Computed values

When monoclinic iron cobalt arsenide (FeCoAs₄) (space group P2/m) is calculated with r²SCAN, the average Bader volume of Fe is 10.6 Å^3, the average Bader volume of Co is 11.1 Å^3 and the average Bader volume of As is 17.5 Å^3.
When Pu7AsCl12 (space group R-3) is calculated with r2SCAN+U, the average Bader volume of Pu is 24.1 Å^3, the average Bader volume of As is 32.5 Å^3 and the average Bader volume of Cl is 34.7 Å^3.
When monoclinic Mg-In compound Mg₇In₃ (space group C2/m) is calculated with r²SCAN, the average Bader volume of Mg is 10.4 Å^3 and the average Bader volume of In is 50.2 Å^3.
We ran r2SCAN+U on orthorhombic Mn1 O4 Se1 (space group Pmn2₁) and found that its average Bader volume of Mn is 10.6 Å^3, its average Bader volume of Se is 8.1 Å^3 and its average Bader volume of O is 14.3 Å^3.
We ran r²SCAN on monoclinic Y-Rh-Al compound Y₂Rh₃Al₉ (space group C2/c) and found that its average Bader volume of Y is 15.4 Å^3, its average Bader volume of Rh is 34.1 Å^3 and its average Bader volume of Al is 11.0 Å^3.
We ran r2SCAN+rVV10 on monoclinic cesium sodium thallium iodide (CsNa₃Tl₂I₆) (space group C2/m) and found that its average Bader volume of Cs is 38.7 Å^3, its average Bader volume of Na is 10.6 Å^3, its average Bader volume of Tl is 34.8 Å^3 and its average Bader volume of I is 55.0 Å^3.
When rhombohedral lanthanum yttrium titanium oxide (La₃YTi₄O₁₄) (space group R3̄m) is calculated with r²SCAN, the average Bader volume of La is 17.4 Å^3, the average Bader volume of Y is 12.6 Å^3, the average Bader volume of Ti is 7.0 Å^3 and the average Bader volume of O is 13.2 Å^3.
We ran r²SCAN on tetragonal zinc hafnium nitride (ZnHfN₂) (space group I4₁/amd) and found that its average Bader volume of Zn is 9.8 Å^3, its average Bader volume of Hf is 10.1 Å^3 and its average Bader volume of N is 12.8 Å^3.
We ran r2SCAN+rVV10 on C7H8O3S (space group P212121) and found that its average Bader volume of C is 8.7 Å^3, its average Bader volume of H is 5.6 Å^3, its average Bader volume of O is 14.5 Å^3 and its average Bader volume of S is 25.1 Å^3.
We ran r2SCAN+rVV10 on monoclinic Sb3 Se4 (space group C2/m) and found that its average Bader volume of Sb is 24.4 Å^3 and its average Bader volume of Se is 30.0 Å^3.
When cubic La-Rh-In compound LaRh₄In (space group F4̄3m) is calculated with r²SCAN, the average Bader volume of La is 18.9 Å^3, the average Bader volume of Rh is 17.5 Å^3 and the average Bader volume of In is 18.2 Å^3.
We ran r2SCAN+U on triclinic Co1 O9 P3 (space group P1̄) and found that its average Bader volume of Co is 7.7 Å^3, its average Bader volume of P is 2.9 Å^3 and its average Bader volume of O is 16.0 Å^3.